Calculated properties

| Crystal | Symmetry | System | measured | Functional | Remark | Result |
|---|---|---|---|---|---|---|
| a shorted capacitor of polar (Pca21) Hf0.5Zr0.5O2 (001) between Mo(110) electrodes | - | 8 cation planes thick, ordered alloy, bcc Mo strained to fit the film, abrupt single-domain model, polarization counted from cubic fluorite, with Ru in place of the metal of the electrode's first plane at its top interface, polarized away from the top interface | - | r2SCAN+rVV10 | not checked against measurements | ΔΦBn at the top interface vs. the unmodified interface 0.30 eV |
| Al3Sc | Pm-3m | Al on Sc's site at the antiphase boundary on (111), with a shift of 1/2[1-10], relative to its site in the bulk | - | PBEsol on rescaled r2SCAN geometries (VASP) | not checked against measurements; the reference site may not be converged | E_site at d = 1.2 Å from the fault center (neighbors: 11 Al, 1 Sc) -0.735 eV; segregation energy at a site with 12 aluminum neighbours, 3.5 Å from the fault centre -0.170 eV |
| clean GaAs(110) | - | surface Ga atom (bonded to 3 As, and to Cl of the adsorbate; 0.2 Å below the adsorbate-free surface's top heavy atom) beside reacted Cl2 (split into Cl (on As) and Cl (on Ga)), adsorption density 0.74 nm⁻² | - | PBEsol ΔSCF on r2SCAN+rVV10 geometries | its lab check passed, but had no case like this; its calibration, in a metal, may not carry over; other products may be lower | Ga 2p3/2 core-level binding energy (CLBE, from the surface's pre-adsorption vacuum level, aligned to one measured peak) 1121.79 eV |
| amorphous HfO2 surface at a coverage of 6.7 OH per nm² | - | intact adsorbed SiCl2, adsorption density 0.84 nm⁻² | - | r2SCAN on r2SCAN+rVV10 geometries | one small patch, and a learned potential made the glass; a bond of the surface opens | adsorption-induced vacuum level shift ΔE_vac (relative to the surface without adsorbate) 1.16 eV |
| Ti2AlC | P63/mmc, #194 | N bound to the Al vacancy, N coordinated by 2 Al and 2 Ti | - | r2SCAN | - | partial charge on nitrogen from Bader analysis -2.04 e; QTAIM atomic basin volume of N 17.8 Å^3 |
| initially bare anatase TiO2(001), after replacing 5.5 O per nm² by 2 Br each | - | 1.28 nm² cell | - | r2SCAN+rVV10 | a rebuilt layer, which a real surface needn't reach; the starting surface has a lower form | mean atoms-in-molecules (AIM) charge by Bader partitioning for added Br with Ti coordination number 1 -0.48 e; average Br–Ti bond length of added Br bonded to 1 Ti 2.344 Å |
| Ni_4 on bare Si(100)-p(2×2) with tilted (buckled) dimers | - | lowest-energy isomer identified, without surface reaction | - | HSE06+D3(BJ)//r2SCAN+rVV10 | the same calculation in r2SCAN+rVV10 missed its lab check; an atom lies within the surface; the lowest form lies wholly beneath the top layer; rests on an intact structure that is metastable against reacting with the surface; the flat form may be barely stable, or a saddle; the flat form isn't level | E_bind per atom, free-atom reference (positive = stable) 3.82 eV |
| gas-phase dissociative ionization e⁻ + SiMe3(CH2tBu) → SiMe2(CH2tBu) + CH3⁺ + 2 e⁻ | - | - | - | CCSD(T)//ωB97X-D3(BJ) | not checked against measurements | thermochemical reaction threshold ΔE(0 K) 13.69 eV |
| cubic Y2O3 | Ia-3 | Ca on Y's site next to Si on Y's site, charge -1, spin 1/2, on the Y site with 6 O at a mean 2.28 Å and the Y site with 6 O at a mean 2.28 Å, about C1 symmetry, nucleus: Y with 6 O at 2.20 to 2.66 Å, with the most spin | - | DD-PBE0 on HSE06 geometries | this charge is never the stable one | spin-up minus spin-down electron count in the atom's Voronoi cell 0.231 electrons |
| decomposition step of surface-bound cyclic C(CH2O)CHCHCHCH to cyclic C(CH2)CHCHCHCH plus adsorbed O on Rh(100) | - | - | - | r2SCAN+rVV10//rev-vdW-DF2 | the same calculation in rev-vdW-DF2 missed its lab check | activation barrier relative to the adsorbed reactant 1.07 eV |
| rhombohedral bismuth selenide | R-3m, #166 | Ir dopant on a Bi site | - | HSE06 | - | minimum Ir–Se interatomic distance in charge state 0 2.51 Å; distance of the Ir atom from the lattice site, charge 0 0.33 Å |
| amorphous In-Ga-Zn oxide (In:Ga:Zn = 2:1:3) | - | O atom (bonded to 2 In and 2 Zn at 1.99 to 2.28 Å), defect-free, quenched sample 4 | - | HSE06 on r2SCAN geometries | such values missed their lab check; a learned potential made the glass | ¹⁷O C_Q 2.89 MHz |
| tin dioxide | P42/mnm, #136 | rutile-type, (010)[001] shear, all other stress components relaxed | - | r2SCAN | - | separation of the tin–oxygen neighbours most extended by the load when sheared to 38.5% strain 2.216 Å; separation of the tin–oxygen neighbours most extended by the load when sheared to 42% strain 2.246 Å; separation of the tin–oxygen neighbours most extended by the load when sheared to 43.8% strain 2.261 Å; separation of the tin–oxygen neighbours most extended by the load when sheared to 45.5% strain 2.282 Å; separation of the tin–oxygen neighbours most extended by the load when sheared to 47.2% strain 2.310 Å; separation of the tin–oxygen neighbours most extended by the load when sheared to 49% strain 2.356 Å |
| cubic zinc sulfide | - | Au dopant on a Zn site, μ_tot(q = 0) = 1 μB, μ_tot(q = -1) = 0 μB | ZnS (phase not stated): defect level above the valence band 1200 meV (for Au, acceptor), defect level above the valence band 1.22 eV (for Au, singly charged activator (acceptor), optical) | HSE06 | - | E(−1/0) - E_VBM 1.00 eV; E_CBM - E(−1/0) 2.38 eV |
| quartz (silica) | P3221, #154 | C dopant on a Si site paired with a missing O atom, net spin moment: 1 μB for charge +1, 0 μB for charge 0, metastable defect configuration for charge +1 | - | DD-r2SCAN | one charge is never the lowest (negative U); one vibration describes it poorly; from an extrapolated curve; such barriers missed their lab check, and real ones can be far lower | hole capture barrier Eb (classical, CCD, initial charge state q = 0) 0.33 eV |
| amorphous multicomponent oxide with In, Ga and Zn cations in a mole ratio of 1:4:1 | - | O atom (bonded to 1 In, 1 Ga and 1 Zn at 1.83 to 2.06 Å), defect-free, melt-quenched sample 3 | - | HSE06 on r2SCAN geometries | such values missed their lab check; a learned potential made the glass | ¹⁷O C_Q 5.64 MHz |
| a single Ti adatom on Ag(110) | - | - | - | transition-state theory on RPBE with r2SCAN+rVV10's prefactor | the same calculation in r2SCAN+rVV10 missed its lab check on barriers; the adatom is metastable, as it's lower once it enters or rearranges the surface | k_hop,2 per path, second-easiest direction (T = 25 °C) 3.1e-09 s⁻¹; k_hop,2 per path, second-easiest direction (T = 100 °C) 5.7e-05 s⁻¹; k_hop,2 per path, second-easiest direction (T = 250 °C) 4.0 s⁻¹; k_hop,2 per path, second-easiest direction (T = 400 °C) 2000 s⁻¹ |
| bare monoclinic ZrO2(-111) | - | C atom (bonded to 2 C and F) of intact adsorbed hexafluorobutadiene, coverage 0.75 per nm² | - | HSE06 ΔSCF on r2SCAN+rVV10 geometries | its lab check passed, but had no case like this; at best metastable, as a reacted form is lower | C 1s core-level binding energy (CLBE, from the surface's pre-adsorption vacuum level, aligned to one measured peak) 292.44 eV |
| indium phosphide | - | C dopant on a P site paired with a Se dopant on a P site, Cs geometry, charge q = 0 | - | RPBE at r2SCAN's lattice | - | average distance between the defect C and its 4 neighbouring In atoms in a supercell of 64 lattice sites sampled at a single k-point 2.227 Å |
| O vacancy plus H close to the interface between SiO2 and a polar face of GaN | - | depth 5.8 Å in a-SiO2 from interface 1 with the Ga face (0001) of GaN | - | HISS | one site in one model; shallow levels aren't counted; the passivant doesn't stay bonded at the defect; the defect moves or rebonds away from this site | stable charge state q at EF = EV (GaN) 3 e; thermodynamically stable charge state at EF = E_CBM in GaN -1 e |
| 4H-silicon carbide | - | Ag dopant on a Si site, 4H polytype, charge -2, spin 1/2, on the hexagonal site of Si, about C1 symmetry, nucleus: Si with 4 C at 1.84 to 1.90 Å, 1.84 Å from the atom with the most spin | - | PBEsol on HSE06 geometries | - | spin-up minus spin-down electron count in the atom's Voronoi cell 0.019 electrons |
| amorphous Si3N4 slab bearing 4.3 NH2 and 4.3 NH per square nanometer of surface | - | band of the scissor of NH2 bonded to Si (mixed with the scissor of NH2 bonded to Hf and Si; 3 modes per cell) at the reacting site after the step N-H* + HfCl4 → N-HfCl3* + HCl, 1.2 nm² supercell | - | r2SCAN+rVV10 | such values missed their lab check in r2SCAN+rVV10; one small patch, and a learned potential made the glass; the product may have lower forms | intensity-weighted mean harmonic frequency 1535 cm⁻¹; harmonic vibrational frequency upon H-to-D isotopic substitution 1151 cm⁻¹ |
| osmium | P63/mmc, #194 | self-supporting film (orientation (0001), thickness 0.65 nm), 3 layers of atoms, upper face decorated with ordered chlorine adatoms at an areal density of 7.7 nm⁻² | - | PBEsol on rescaled r2SCAN geometries | this method missed its lab check on elements' work functions | mean work function φ (upper and lower surfaces) 5.34 eV |
| step SiICH3* → CH3* + SiI* on the (131) surface of C54-TiSi2 (a < b < c) with Si/Ti termination | - | - | - | rev-vdW-DF2 | this method missed its lab check | activation barrier relative to the adsorbed reactant 1.32 eV |